Compound & Symmetry & Functional & Shear modulus [GPa] & Young's modulus [GPa] & Poisson ratio & Density [g/cm³] & Hydrostatic bulk modulus [GPa] & Universal anisotropy index \\
\hline
Y4CuAg2Al & R-3m & r²SCAN & 27.8 & 73.9 & 0.33 & 5.94 & 71.0 & 0.62 \\